Relaxed structures from a DFT study of Ru substituting for Si at the coincidence interface of tetragonal MoSi2(110) with Si-terminated 3C-SiC(111)

They can include metastable forms and reference structures, such as a clean host or a free molecule. Learned potentials proposed many of the starting structures, and made any amorphous part.

A periodic cell (C36Mo24RuSi83), relaxed in r2SCAN with the first 30 atoms held:
144
Lattice="9.0347 0 0 4.4959 7.8367 0 -0.4958 0.0552 24.0466" pbc="T T T"
Si 1.462 2.623 20.817
Si 4.448 2.596 20.824
Si 2.939 5.212 20.77
Si 4.48 7.847 20.835
Si 7.48 7.832 20.814
Si 10.461 7.825 20.773
Si 7.458 2.603 20.939
Si 5.952 5.205 20.933
Si 8.965 5.215 20.911
C 11.989 6.964 21.324
C 2.941 1.724 21.387
C 5.919 1.68 21.503
C 4.384 4.33 21.497
C 7.455 4.339 21.492
C 10.521 4.354 21.494
C 8.992 6.992 21.493
C 9.02 1.738 21.565
C 5.98 6.989 21.563
Si 11.907 6.914 23.203
Si 2.877 1.684 23.277
Si 9.576 2.962 23.502
Mo 2.838 4.301 23.549
Si 7.32 6.858 23.499
Mo 5.127 0.347 23.55
Mo 0.604 0.367 23.583
Si 7.329 1.659 23.645
Si 5.136 2.99 23.623
Si 5.071 5.556 23.643
Mo 7.377 4.29 23.733
Si 9.638 5.598 23.667
Si 2.206 0.947 1.699
Si 2.236 3.568 1.73
Si 4.483 7.498 1.702
Si 8.991 7.506 1.729
Si 6.727 0.926 1.768
Mo 4.474 2.261 1.78
Mo 8.999 2.264 1.815
Si 6.744 3.575 1.821
Si 4.436 4.878 1.767
Si 8.99 4.876 1.821
Mo 6.728 6.184 1.814
Mo 11.25 6.184 1.815
Mo 1.098 0.299 4.048
Mo 5.616 0.309 4.042
Si 3.362 1.612 3.995
Si 7.888 1.613 4.031
Si 5.594 2.905 4.005
Si 10.12 2.908 4.029
Mo 3.352 4.213 4.045
Si 5.612 5.534 4.025
Si 10.144 5.539 4.027
Si 7.852 6.828 4.024
Si 12.366 6.826 4.036
Mo 7.87 4.223 4.072
Si 2.216 0.941 6.218
Si 6.747 0.944 6.285
Mo 4.489 2.252 6.281
Mo 8.999 2.257 6.314
Si 2.231 3.562 6.307
Si 6.759 3.573 6.303
Si 4.458 4.866 6.29
Si 8.993 4.864 6.311
Mo 6.728 6.168 6.309
Mo 11.252 6.178 6.304
Si 4.477 7.486 6.31
Si 8.997 7.491 6.292
Mo 5.628 0.297 8.517
Ru 3.191 1.535 8.526
Si 5.602 2.907 8.494
Mo 3.328 4.211 8.532
Si 7.879 6.771 8.549
Mo 1.077 0.296 8.619
Si 7.887 1.607 8.604
Mo 7.865 4.21 8.594
Si 5.597 5.534 8.58
Si 10.133 5.524 8.602
Si 12.359 6.821 8.59
Si 10.069 2.933 8.666
Mo 4.449 2.278 10.592
Mo 11.246 6.171 10.745
Si 8.982 7.488 10.705
Si 6.659 0.949 10.788
Si 6.695 3.576 10.848
Si 4.453 4.863 10.769
Mo 6.691 6.148 10.784
Si 2.243 0.928 10.886
Mo 8.971 2.247 10.943
Si 2.229 3.581 10.854
Si 4.455 7.43 10.936
Si 8.98 4.905 10.995
Si 4.446 2.588 13.129
Si 2.904 5.25 13.198
Si 6.009 5.265 13.218
Si 7.389 7.783 13.234
Si 10.486 7.803 13.2
Si 1.401 2.632 13.265
Si 7.498 2.653 13.275
Si 8.958 5.184 13.305
Si 4.445 7.85 13.328
C 2.928 1.724 13.829
C 5.976 1.734 13.835
C 4.455 4.358 13.8
C 8.949 6.964 13.84
C 10.478 4.352 13.939
C 11.975 6.976 13.927
C 8.968 1.75 13.964
C 7.456 4.36 13.971
C 5.924 6.972 13.977
Si 2.944 1.735 15.741
Si 4.457 4.356 15.734
Si 5.973 1.742 15.757
Si 8.975 1.751 15.845
Si 10.473 4.346 15.803
Si 7.458 4.351 15.826
Si 5.944 6.967 15.836
Si 8.953 6.964 15.766
Si 11.974 6.969 15.81
C 1.457 0.878 16.438
C 4.455 0.872 16.378
C 7.467 0.875 16.44
C 2.957 3.471 16.389
C 5.95 3.478 16.427
C 4.442 6.083 16.432
C 10.456 6.094 16.41
C 8.965 3.489 16.47
C 7.459 6.093 16.45
Si 1.459 0.874 18.313
Si 4.46 0.867 18.277
Si 7.474 0.87 18.324
Si 2.953 3.474 18.281
Si 5.958 3.478 18.336
Si 4.448 6.087 18.317
Si 7.457 6.079 18.345
Si 10.457 6.087 18.297
Si 8.957 3.484 18.356
C 1.44 2.615 18.941
C 4.453 2.602 18.935
C 2.935 5.212 18.897
C 4.459 7.839 18.944
C 7.457 7.824 18.936
C 10.456 7.83 18.901
C 7.46 2.591 19.006
C 5.938 5.222 18.999
C 8.971 5.225 18.995

A periodic cell (C36Mo24RuSi83), relaxed in r2SCAN with the first 30 atoms held:
144
Lattice="9.0347 0 0 4.4959 7.8367 0 -0.4958 0.0552 24.0466" pbc="T T T"
Si 1.462 2.623 20.817
Si 4.448 2.596 20.824
Si 2.939 5.212 20.77
Si 4.48 7.847 20.835
Si 7.48 7.832 20.814
Si 10.461 7.825 20.773
Si 7.458 2.603 20.939
Si 5.952 5.205 20.933
Si 8.965 5.215 20.911
C 11.989 6.964 21.324
C 2.941 1.724 21.387
C 5.919 1.68 21.503
C 4.384 4.33 21.497
C 7.455 4.339 21.492
C 10.521 4.354 21.494
C 8.992 6.992 21.493
C 9.02 1.738 21.565
C 5.98 6.989 21.563
Si 11.907 6.914 23.203
Si 2.877 1.684 23.277
Si 9.576 2.962 23.502
Mo 2.838 4.301 23.549
Si 7.32 6.858 23.499
Mo 5.127 0.347 23.55
Mo 0.604 0.367 23.583
Si 7.329 1.659 23.645
Si 5.136 2.99 23.623
Si 5.071 5.556 23.643
Mo 7.377 4.29 23.733
Si 9.638 5.598 23.667
Si 2.205 0.965 1.694
Si 2.233 3.584 1.724
Si 4.482 7.516 1.7
Si 8.986 7.523 1.722
Si 6.722 0.944 1.76
Mo 4.468 2.276 1.77
Mo 8.996 2.281 1.802
Si 6.735 3.59 1.816
Si 4.433 4.895 1.758
Si 8.987 4.894 1.811
Mo 6.726 6.201 1.8
Mo 11.25 6.204 1.796
Mo 1.093 0.334 4.028
Mo 5.609 0.336 4.023
Si 3.352 1.642 3.997
Si 7.879 1.644 4.011
Si 5.58 2.933 4.005
Si 10.113 2.939 4.011
Mo 3.342 4.249 4.024
Mo 7.859 4.252 4.045
Si 5.605 5.568 4.008
Si 10.137 5.572 4.002
Si 7.841 6.862 4.009
Si 12.366 6.863 4.013
Si 2.201 0.987 6.268
Si 6.733 0.995 6.263
Mo 4.468 2.296 6.263
Mo 8.997 2.295 6.282
Si 2.221 3.616 6.269
Si 6.737 3.616 6.261
Si 4.459 4.913 6.263
Si 8.98 4.912 6.26
Mo 6.715 6.232 6.277
Mo 11.245 6.23 6.263
Si 4.476 7.539 6.285
Si 8.989 7.534 6.261
Mo 5.63 0.36 8.497
Si 3.329 1.661 8.505
Si 5.607 2.976 8.486
Mo 3.344 4.288 8.486
Mo 7.855 4.278 8.466
Si 10.114 5.575 8.501
Si 7.858 6.867 8.515
Si 12.353 6.88 8.547
Mo 1.071 0.349 8.611
Si 7.879 1.675 8.553
Si 10.101 2.983 8.55
Si 5.608 5.593 8.554
Mo 4.483 2.339 10.603
Si 2.27 3.582 10.748
Si 6.729 3.623 10.73
Si 4.465 4.916 10.744
Si 8.981 7.617 10.711
Si 2.236 1.011 10.841
Si 6.705 1.033 10.776
Mo 8.994 2.426 10.822
Mo 6.769 6.199 10.786
Mo 11.164 6.176 10.764
Ru 9.033 5.004 10.947
Si 4.466 7.558 10.99
Si 4.461 2.557 13.132
Si 2.904 5.209 13.234
Si 6.014 5.231 13.244
Si 1.373 2.549 13.257
Si 7.551 2.57 13.268
Si 8.969 5.167 13.271
Si 7.393 7.748 13.262
Si 10.486 7.766 13.25
Si 4.453 7.785 13.381
C 2.937 1.692 13.833
C 5.992 1.701 13.845
C 4.461 4.327 13.813
C 7.471 4.304 13.949
C 10.475 4.292 13.93
C 8.95 6.933 13.885
C 8.979 1.67 14.025
C 5.939 6.922 14.013
C 11.972 6.926 13.962
Si 2.95 1.706 15.745
Si 4.461 4.328 15.747
Si 5.98 1.712 15.766
Si 7.465 4.316 15.819
Si 10.473 4.308 15.804
Si 8.955 6.939 15.79
Si 11.975 6.935 15.839
Si 8.981 1.705 15.871
Si 5.954 6.933 15.863
C 4.46 0.849 16.392
C 2.96 3.443 16.393
C 5.956 3.451 16.431
C 10.457 6.057 16.423
C 1.47 0.845 16.459
C 7.466 0.841 16.463
C 8.967 3.455 16.476
C 4.447 6.054 16.45
C 7.466 6.055 16.465
Si 1.466 0.855 18.323
Si 4.462 0.852 18.284
Si 7.473 0.851 18.335
Si 2.954 3.457 18.284
Si 5.962 3.461 18.339
Si 4.451 6.069 18.328
Si 10.458 6.067 18.305
Si 8.959 3.466 18.358
Si 7.461 6.057 18.353
C 1.442 2.6 18.945
C 4.455 2.588 18.938
C 2.937 5.196 18.903
C 7.462 7.806 18.943
C 10.455 7.812 18.907
C 7.462 2.575 19.012
C 5.941 5.206 19.005
C 8.974 5.206 19.003
C 4.462 7.824 18.952

A slab (C36Mo24RuSi83, net moment 8.1 μB), relaxed in r2SCAN with the first 30 atoms held:
144
Lattice="9.0347 0 0 4.4959 7.8367 0 0 0 34.61" pbc="T T F"
Si 11.976 5.209 14.015
Si 10.463 7.821 14.015
Si 9.02 0.008 14.079
Si 4.449 2.593 14.068
Si 10.499 2.619 14.06
Si 7.482 7.828 14.06
Si 7.46 2.6 14.18
Si 5.953 5.201 14.18
Si 8.967 5.21 14.155
C 2.943 1.721 14.632
C 11.991 6.961 14.568
C 5.921 1.676 14.744
C 4.386 4.327 14.744
C 7.457 4.336 14.736
C 10.523 4.35 14.737
C 8.995 6.988 14.737
C 9.022 1.736 14.808
C 5.981 6.987 14.808
Si 11.908 6.913 16.448
Si 2.877 1.683 16.521
Si 9.576 2.962 16.745
Si 7.32 6.857 16.745
Mo 5.128 0.347 16.794
Mo 0.604 0.366 16.828
Mo 2.838 4.3 16.794
Si 7.329 1.659 16.888
Si 5.136 2.991 16.867
Si 5.072 5.556 16.888
Si 9.637 5.598 16.912
Mo 7.377 4.289 16.978
Si 4.469 2.605 6.506
Si 7.476 2.604 6.509
Si 10.484 2.603 6.497
Si 5.964 5.213 6.509
Si 8.971 5.212 6.506
Si 11.987 5.213 6.515
Si 7.46 7.823 6.497
Si 10.472 7.828 6.515
Si 13.486 7.827 6.512
C 2.959 1.731 7.111
C 5.972 1.733 7.138
C 8.983 1.733 7.132
C 4.46 4.343 7.138
C 7.469 4.342 7.14
C 10.478 4.34 7.129
C 5.958 6.954 7.132
C 8.964 6.954 7.128
C 11.98 6.955 7.132
Si 2.959 1.73 9.01
Si 5.972 1.734 9.038
Si 8.982 1.734 9.032
Si 4.462 4.343 9.038
Si 7.467 4.341 9.04
Si 10.474 4.339 9.028
Si 5.959 6.953 9.032
Si 8.961 6.951 9.028
Si 11.979 6.955 9.033
C 4.46 0.86 9.647
C 2.951 3.466 9.647
C 10.468 6.08 9.649
C 1.459 0.862 9.651
C 7.481 0.861 9.663
C 5.968 3.473 9.685
C 8.97 3.472 9.678
C 4.455 6.086 9.663
C 7.46 6.077 9.678
Si 1.461 0.863 11.542
Si 4.463 0.858 11.535
Si 2.951 3.469 11.535
Si 10.466 6.078 11.539
Si 7.483 0.861 11.558
Si 5.969 3.474 11.591
Si 8.961 3.473 11.582
Si 4.456 6.087 11.558
Si 7.458 6.069 11.582
C 11.978 5.209 12.14
C 10.464 7.822 12.14
C 4.457 2.598 12.178
C 7.468 2.582 12.242
C 10.475 2.604 12.176
C 5.942 5.217 12.242
C 8.975 5.215 12.227
C 7.457 7.815 12.176
C 13.499 7.835 12.183
Si 1.71 1.007 19
Si 10.774 3.626 19.028
Si 8.492 7.565 19.028
Si 13.022 7.559 19.004
Si 6.228 0.985 19.063
Mo 3.976 2.319 19.073
Mo 8.501 2.323 19.102
Si 6.241 3.631 19.122
Si 3.94 4.936 19.063
Si 8.492 4.935 19.117
Mo 6.231 6.242 19.102
Mo 10.752 6.244 19.102
Mo 0.6 0.364 21.339
Mo 5.115 0.366 21.34
Si 2.862 1.674 21.312
Si 7.384 1.673 21.322
Si 5.088 2.963 21.324
Si 9.62 2.969 21.325
Mo 2.848 4.279 21.34
Si 5.111 5.597 21.322
Si 9.642 5.601 21.323
Si 7.348 6.891 21.325
Si 11.871 6.892 21.331
Mo 7.364 4.282 21.363
Si 1.72 1.013 23.576
Si 6.238 1.01 23.59
Mo 3.981 2.322 23.597
Mo 8.505 2.318 23.594
Si 6.239 3.63 23.596
Si 10.76 3.636 23.592
Si 3.966 4.933 23.59
Si 8.489 4.933 23.598
Mo 6.229 6.248 23.594
Mo 10.751 6.243 23.598
Si 8.494 7.548 23.592
Si 13.014 7.554 23.603
Mo 5.105 0.362 25.832
Mo 2.84 4.272 25.832
Mo 7.368 4.284 25.836
Mo 0.585 0.355 25.866
Si 2.855 1.67 25.883
Si 7.368 1.669 25.868
Si 5.093 2.966 25.874
Si 9.615 2.98 25.859
Si 5.1 5.585 25.868
Si 9.632 5.595 25.88
Si 7.355 6.881 25.859
Si 11.881 6.898 25.918
Mo 3.974 2.318 28.026
Mo 8.484 2.267 27.998
Mo 6.174 6.255 27.998
Mo 10.778 6.259 28.045
Si 6.256 3.64 28.09
Si 10.768 3.637 28.111
Si 8.447 4.909 28.133
Si 8.499 7.554 28.111
Si 1.7 1.001 28.174
Si 6.215 1.003 28.17
Si 3.948 4.917 28.17
Ru 13.006 7.549 28.313

A slab (C36Mo24RuSi83, net moment 5.3 μB), relaxed in r2SCAN with the first 30 atoms held:
144
Lattice="9.0347 0 0 4.4959 7.8367 0 0 0 34.61" pbc="T T F"
Si 11.976 5.209 14.015
Si 10.463 7.821 14.015
Si 9.02 0.008 14.079
Si 4.449 2.593 14.068
Si 10.499 2.619 14.06
Si 7.482 7.828 14.06
Si 7.46 2.6 14.18
Si 5.953 5.201 14.18
Si 8.967 5.21 14.155
C 2.943 1.721 14.632
C 11.991 6.961 14.568
C 5.921 1.676 14.744
C 4.386 4.327 14.744
C 7.457 4.336 14.736
C 10.523 4.35 14.737
C 8.995 6.988 14.737
C 9.022 1.736 14.808
C 5.981 6.987 14.808
Si 11.908 6.913 16.448
Si 2.877 1.683 16.521
Si 9.576 2.962 16.745
Si 7.32 6.857 16.745
Mo 5.128 0.347 16.794
Mo 0.604 0.366 16.828
Mo 2.838 4.3 16.794
Si 7.329 1.659 16.888
Si 5.136 2.991 16.867
Si 5.072 5.556 16.888
Si 9.637 5.598 16.912
Mo 7.377 4.289 16.978
Ru 4.463 4.346 4.994
Si 4.468 2.645 6.544
Si 7.468 2.608 6.476
Si 10.493 2.607 6.463
Si 5.929 5.193 6.549
Si 8.973 5.222 6.49
Si 7.469 7.819 6.481
Si 10.464 7.823 6.496
Si 13.486 7.817 6.477
Si 2.989 5.191 6.55
C 2.964 1.73 7.092
C 5.967 1.733 7.115
C 8.984 1.732 7.096
C 7.467 4.346 7.117
C 10.482 4.344 7.106
C 11.978 6.95 7.111
C 5.961 6.95 7.111
C 8.965 6.953 7.133
C 4.461 4.342 7.287
Si 2.96 1.731 9.003
Si 5.971 1.735 9.029
Si 8.983 1.733 9.005
Si 7.466 4.342 9.031
Si 10.477 4.339 9.02
Si 5.959 6.951 9.024
Si 8.962 6.951 9.026
Si 11.98 6.952 9.024
Si 4.462 4.342 9.113
C 1.458 0.862 9.634
C 4.461 0.861 9.642
C 7.483 0.861 9.645
C 10.47 6.079 9.644
C 2.942 3.46 9.664
C 5.977 3.468 9.7
C 8.97 3.47 9.659
C 4.455 6.096 9.679
C 7.459 6.077 9.672
Si 1.46 0.863 11.535
Si 4.463 0.859 11.533
Si 2.946 3.466 11.546
Si 10.467 6.078 11.536
Si 7.484 0.861 11.55
Si 5.975 3.471 11.6
Si 8.961 3.473 11.575
Si 4.456 6.094 11.568
Si 7.457 6.069 11.58
C 11.978 5.209 12.14
C 10.466 7.823 12.134
C 9.003 0.003 12.182
C 4.457 2.598 12.178
C 7.472 2.58 12.241
C 10.471 2.602 12.175
C 5.942 5.218 12.243
C 8.975 5.214 12.221
C 7.457 7.816 12.171
Si 1.711 1.008 18.998
Si 10.774 3.626 19.03
Si 8.492 7.566 19.03
Si 13.021 7.558 19.006
Si 6.228 0.986 19.064
Mo 3.976 2.32 19.071
Mo 8.501 2.323 19.101
Si 6.241 3.631 19.122
Si 3.94 4.936 19.064
Si 8.493 4.935 19.118
Mo 6.231 6.242 19.101
Mo 10.752 6.244 19.099
Mo 0.601 0.364 21.332
Mo 5.115 0.364 21.337
Si 2.86 1.673 21.314
Si 7.384 1.674 21.326
Si 5.09 2.965 21.323
Si 9.62 2.968 21.328
Mo 2.846 4.281 21.337
Si 5.111 5.597 21.326
Si 9.641 5.601 21.323
Si 7.347 6.892 21.328
Si 11.871 6.892 21.329
Mo 7.365 4.283 21.357
Si 1.713 1.009 23.604
Si 6.244 1.015 23.598
Mo 3.984 2.324 23.578
Mo 8.495 2.329 23.588
Si 6.243 3.633 23.599
Si 10.76 3.633 23.588
Si 3.973 4.936 23.598
Si 8.489 4.934 23.603
Mo 6.233 6.235 23.588
Mo 10.755 6.246 23.6
Si 8.491 7.55 23.588
Si 13.012 7.553 23.585
Mo 0.623 0.378 25.793
Mo 5.11 0.368 25.824
Si 2.859 1.673 25.844
Mo 2.847 4.275 25.824
Mo 7.367 4.284 25.838
Si 7.401 1.647 25.908
Si 5.104 2.973 25.852
Si 9.607 2.967 25.881
Si 5.096 5.625 25.908
Si 9.647 5.604 25.884
Si 7.34 6.882 25.881
Si 11.881 6.898 25.914
Si 1.708 1.006 28.042
Mo 3.961 2.311 27.981
Mo 10.761 6.25 28.044
Si 6.187 1.034 28.121
Mo 8.476 2.338 28.055
Si 6.21 3.614 28.082
Si 10.788 3.625 28.084
Si 3.961 4.877 28.121
Si 8.484 4.931 28.07
Mo 6.231 6.214 28.055
Si 8.498 7.579 28.084

A slab (C36Mo24RuSi83, net moment 4.6 μB), relaxed in r2SCAN with the first 30 atoms held:
144
Lattice="9.0347 0 0 4.4959 7.8367 0 0 0 34.61" pbc="T T F"
Si 11.976 5.209 14.015
Si 10.463 7.821 14.015
Si 9.02 0.008 14.079
Si 4.449 2.593 14.068
Si 10.499 2.619 14.06
Si 7.482 7.828 14.06
Si 7.46 2.6 14.18
Si 5.953 5.201 14.18
Si 8.967 5.21 14.155
C 2.943 1.721 14.632
C 11.991 6.961 14.568
C 5.921 1.676 14.744
C 4.386 4.327 14.744
C 7.457 4.336 14.736
C 10.523 4.35 14.737
C 8.995 6.988 14.737
C 9.022 1.736 14.808
C 5.981 6.987 14.808
Si 11.908 6.913 16.448
Si 2.877 1.683 16.521
Si 9.576 2.962 16.745
Si 7.32 6.857 16.745
Mo 5.128 0.347 16.794
Mo 0.604 0.366 16.828
Mo 2.838 4.3 16.794
Si 7.329 1.659 16.888
Si 5.136 2.991 16.867
Si 5.072 5.556 16.888
Si 9.637 5.598 16.912
Mo 7.377 4.289 16.978
Ru 4.46 6.101 4.659
Si 7.471 2.573 6.439
Si 10.494 2.573 6.426
Si 3.119 5.313 6.39
Si 5.801 5.314 6.388
Si 4.454 7.654 6.405
Si 7.409 7.807 6.549
Si 4.473 2.644 6.581
Si 10.53 7.813 6.564
Si 8.975 5.206 6.766
C 8.986 1.671 7.004
C 7.417 4.36 6.971
C 10.536 4.36 6.96
C 2.962 1.729 7.095
C 5.976 1.731 7.126
C 8.969 6.961 7.092
C 4.464 4.331 7.245
C 5.974 6.958 7.251
C 11.972 6.958 7.251
Si 2.95 1.73 9.005
Si 5.984 1.734 9.034
Si 8.984 1.706 8.954
Si 7.447 4.347 8.997
Si 10.497 4.345 8.986
Si 4.463 4.349 9.073
Si 5.957 6.954 9.076
Si 8.963 6.951 9.054
Si 11.986 6.955 9.077
C 4.461 0.864 9.635
C 2.944 3.464 9.645
C 8.971 3.467 9.587
C 1.453 0.872 9.655
C 7.49 0.871 9.668
C 5.977 3.471 9.684
C 4.457 6.085 9.714
C 7.466 6.066 9.685
C 10.466 6.069 9.656
Si 1.455 0.869 11.541
Si 4.464 0.858 11.534
Si 2.942 3.471 11.536
Si 10.464 6.071 11.545
Si 7.489 0.867 11.557
Si 5.978 3.476 11.592
Si 8.961 3.471 11.55
Si 4.456 6.087 11.581
Si 7.46 6.062 11.588
C 11.976 5.206 12.146
C 10.467 7.822 12.133
C 9.003 0.002 12.191
C 4.457 2.6 12.167
C 7.474 2.586 12.237
C 10.469 2.608 12.171
C 8.975 5.206 12.222
C 7.456 7.815 12.169
C 5.944 5.215 12.25
Si 1.711 1.008 18.999
Si 10.774 3.626 19.03
Si 8.492 7.566 19.031
Si 13.021 7.558 19.006
Si 6.228 0.986 19.064
Mo 3.977 2.32 19.072
Mo 8.501 2.323 19.101
Si 6.241 3.631 19.122
Si 3.94 4.937 19.064
Si 8.493 4.935 19.118
Mo 6.231 6.242 19.101
Mo 10.753 6.244 19.099
Mo 0.601 0.365 21.332
Mo 5.115 0.364 21.337
Si 2.86 1.673 21.315
Si 7.384 1.674 21.326
Si 5.09 2.965 21.323
Si 9.62 2.968 21.328
Mo 2.847 4.281 21.337
Si 5.112 5.597 21.326
Si 9.641 5.601 21.323
Si 7.347 6.892 21.328
Si 11.871 6.892 21.329
Mo 7.366 4.283 21.357
Si 1.714 1.009 23.604
Si 6.244 1.015 23.598
Mo 3.985 2.325 23.578
Mo 8.496 2.329 23.587
Si 6.243 3.633 23.599
Si 10.76 3.633 23.588
Si 3.973 4.936 23.598
Si 8.49 4.934 23.602
Mo 6.233 6.235 23.587
Mo 10.755 6.246 23.6
Si 8.491 7.55 23.588
Si 13.012 7.553 23.585
Mo 0.624 0.378 25.793
Mo 5.111 0.368 25.824
Si 2.86 1.673 25.844
Mo 2.848 4.275 25.824
Mo 7.367 4.284 25.838
Si 7.401 1.647 25.908
Si 5.105 2.974 25.852
Si 9.608 2.967 25.881
Si 5.097 5.625 25.908
Si 9.648 5.605 25.884
Si 7.34 6.883 25.881
Si 11.881 6.898 25.914
Si 1.709 1.007 28.042
Mo 3.962 2.312 27.981
Mo 10.763 6.25 28.043
Si 6.188 1.035 28.121
Mo 8.477 2.338 28.055
Si 6.211 3.614 28.082
Si 10.789 3.625 28.084
Si 3.962 4.878 28.121
Si 8.485 4.931 28.07
Mo 6.232 6.215 28.055
Si 8.499 7.579 28.084

A slab (C36Mo24RuSi83, net moment 6.6 μB), relaxed in r2SCAN with the first 30 atoms held:
144
Lattice="9.0347 0 0 4.4959 7.8367 0 0 0 34.61" pbc="T T F"
Si 11.976 5.209 14.015
Si 10.463 7.821 14.015
Si 9.02 0.008 14.079
Si 4.449 2.593 14.068
Si 10.499 2.619 14.06
Si 7.482 7.828 14.06
Si 7.46 2.6 14.18
Si 5.953 5.201 14.18
Si 8.967 5.21 14.155
C 2.943 1.721 14.632
C 11.991 6.961 14.568
C 5.921 1.676 14.744
C 4.386 4.327 14.744
C 7.457 4.336 14.736
C 10.523 4.35 14.737
C 8.995 6.988 14.737
C 9.022 1.736 14.808
C 5.981 6.987 14.808
Si 11.908 6.913 16.448
Si 2.877 1.683 16.521
Si 9.576 2.962 16.745
Si 7.32 6.857 16.745
Mo 5.128 0.347 16.794
Mo 0.604 0.366 16.828
Mo 2.838 4.3 16.794
Si 7.329 1.659 16.888
Si 5.136 2.991 16.867
Si 5.072 5.556 16.888
Si 9.637 5.598 16.912
Mo 7.377 4.289 16.978
Ru 8.968 6.95 4.986
Si 4.467 2.594 6.47
Si 7.482 2.598 6.494
Si 10.475 2.598 6.481
Si 5.973 5.219 6.477
Si 11.976 5.218 6.479
Si 8.971 5.256 6.545
Si 7.496 7.803 6.536
Si 10.432 7.804 6.548
Si 13.484 7.836 6.495
C 2.956 1.726 7.091
C 5.972 1.727 7.113
C 8.982 1.732 7.135
C 4.459 4.342 7.097
C 7.473 4.342 7.117
C 10.472 4.341 7.107
C 5.96 6.959 7.111
C 11.975 6.959 7.111
C 8.963 6.954 7.283
Si 2.958 1.728 9.003
Si 5.971 1.731 9.028
Si 8.982 1.733 9.029
Si 4.461 4.342 9.008
Si 7.468 4.342 9.031
Si 10.472 4.34 9.021
Si 5.96 6.954 9.024
Si 11.976 6.955 9.024
Si 8.96 6.951 9.106
C 1.459 0.861 9.646
C 2.952 3.467 9.629
C 4.454 6.084 9.645
C 4.459 0.87 9.665
C 7.479 0.86 9.657
C 5.965 3.473 9.665
C 8.969 3.473 9.672
C 7.45 6.071 9.695
C 10.477 6.074 9.667
Si 1.461 0.862 11.54
Si 4.463 0.865 11.546
Si 2.952 3.469 11.527
Si 10.471 6.075 11.55
Si 7.482 0.86 11.555
Si 5.968 3.474 11.582
Si 8.961 3.474 11.58
Si 4.455 6.086 11.55
Si 7.452 6.066 11.592
C 11.982 5.206 12.139
C 10.464 7.822 12.141
C 4.457 2.603 12.177
C 7.467 2.583 12.236
C 10.476 2.604 12.171
C 5.937 5.215 12.241
C 8.975 5.214 12.228
C 7.457 7.815 12.177
C 13.498 7.833 12.177
Si 1.711 1.007 18.998
Si 10.774 3.626 19.03
Si 8.492 7.565 19.03
Si 13.021 7.558 19.006
Si 6.228 0.986 19.064
Mo 3.976 2.319 19.071
Mo 8.501 2.323 19.101
Si 6.24 3.631 19.122
Si 3.94 4.936 19.064
Si 8.492 4.935 19.118
Mo 6.231 6.242 19.101
Mo 10.752 6.244 19.099
Mo 0.6 0.364 21.332
Mo 5.114 0.363 21.337
Si 2.859 1.672 21.314
Si 7.383 1.673 21.326
Si 5.089 2.964 21.323
Si 9.619 2.967 21.328
Mo 2.846 4.28 21.337
Si 5.111 5.596 21.326
Si 9.64 5.6 21.323
Si 7.346 6.891 21.328
Si 11.87 6.891 21.33
Mo 7.365 4.282 21.357
Si 1.713 1.008 23.604
Si 6.243 1.014 23.598
Mo 3.983 2.323 23.578
Mo 8.495 2.328 23.587
Si 6.242 3.632 23.598
Si 10.759 3.632 23.588
Si 3.972 4.935 23.598
Si 8.489 4.933 23.603
Mo 6.232 6.234 23.587
Mo 10.754 6.245 23.6
Si 8.49 7.549 23.588
Si 13.011 7.552 23.585
Mo 0.622 0.377 25.793
Mo 5.109 0.366 25.824
Si 2.858 1.672 25.844
Mo 2.846 4.273 25.824
Mo 7.365 4.282 25.838
Si 7.399 1.645 25.908
Si 5.103 2.972 25.852
Si 9.606 2.966 25.881
Si 5.095 5.624 25.908
Si 9.646 5.603 25.884
Si 7.339 6.881 25.881
Si 11.88 6.897 25.914
Si 1.707 1.005 28.042
Mo 3.96 2.31 27.981
Mo 10.76 6.248 28.044
Si 6.186 1.033 28.121
Mo 8.475 2.337 28.055
Si 6.209 3.612 28.082
Si 10.787 3.624 28.084
Si 3.96 4.876 28.121
Si 8.483 4.929 28.07
Mo 6.23 6.213 28.055
Si 8.496 7.577 28.084
